Simulation summary

O interstitial near the amorphous HfO₂/amorphous SiO₂ interface, distance to interface 2 = 3.4 Å, in a-HfO₂, CN(O) = 2 at q = +2, CN(Hf) = 4 at q = -2
functional: DFT (r2SCAN)
remark: one site in one model; shallow levels aren't counted; includes a wider rearrangement of the stack; the defect moves or rebonds away from this site
equilibrium charge state for EF = E_VBM of a-HfO₂: 0.00 e
defect charge state with the Fermi level at the conduction band edge of amorphous HfO₂: -2 e

an O vacancy near the interface of amorphous HfO2 on amorphous Al2O3, 4.1 Å into the amorphous HfO2 from interface 1, at a site bonded to 3 Hf
functional: HISS
remark: one site in one model; shallow levels aren't counted; a lower structure may be missing
equilibrium charge state for EF = E_VBM of a-HfO₂: 2 e
defect charge state with the Fermi level at the conduction band edge of amorphous HfO₂: -2 e